DFT results

formula & case & functional & remark & result \\
\hline
low-density amorphous InGaZnO$_4$ (5.24 g/cm³) & In atom (bonded to 6 O; 3.39 Å from the defect) at interstitial H (charge -1; as H on metal; nearest metals In at 1.8 Å, In at 1.9 Å, Zn at 2.6 Å, Ga at 2.8 Å and In at 3.4 Å) & r2SCAN meta-GGA & not checked against measurements; a learned potential made the glass; usually not the lowest form at this charge; includes a lasting rearrangement of the glass; without the cell's charged background, about 0.2 eV higher per unit of positive charge; with the core hole its sign may differ & initial-state In 1s binding-energy shift (relative to its element's mean in the defect-free film) -0.31 eV; initial-state In 1s binding-energy shift (relative to the same atom without the defect) 0.08 eV \\
amorphous Si$_3$N$_4$ surface with 4.3 NH$_2$ nm⁻² and 4.3 NH nm⁻² & reaction N-H* + TiCl4 → N-TiCl3* + HCl at a full inhibitor layer of acetic acid (bound by AcOH + NH2* → C2H3O2* + NH3; 4.3 per nm²), less one molecule per cell,, 1.16 nm² cell, gas at 10 Pa & transition-state theory on rev-vdW-DF2//r2SCAN+rVV10 & not checked against measurements; its edge-sharing tetrahedra may be unusually reactive; one patch of a glass that a learned potential made; the slab has a lower form; with estimated vibrations & Arrhenius activation energy of the reaction from the adsorbed state (250 °C) 1.23 eV; log10 of the rate constant of the reaction from the adsorbed state in s⁻¹ (250 °C) 1.2; log10 of the reverse rate constant in s⁻¹ (250 °C) 10.4; log10 of the reaction probability per collision (250 °C) -4.9 \\
zinc-blende SiC & P at the C position (P$_{C}$), charge +1, no free-carrier scattering & PBEsol (partly with r2SCAN force constants) + T-matrix and Boltzmann transport & the same calculation in r2SCAN missed its lab check on dopants that give free carriers; the defect's scattering is probably a little low; may not be converged in the phonon mesh & threshold defect concentration (lowering the lattice thermal conductivity at 300 K by 10%) 9.8e+18 cm⁻³; threshold defect concentration (lowering the lattice thermal conductivity at 300 K by 50%) 2.4e+20 cm⁻³ \\
Cl-precovered (10.3 atoms/nm²), Si-terminated C54-TiSi$_2$(111) with adsorbed SiH$_3$Cl & 1.36 nm² cell & rev-vdW-DF2 & the surface itself rearranges; the layer rearranges into a lower form than its reference; the layer has a lower arrangement that the search missed; may include a further rebuilding of the surface & Si-H bond length within the adsorbate 1.49 Å; Si-Cl bond length within the adsorbate 2.07 Å \\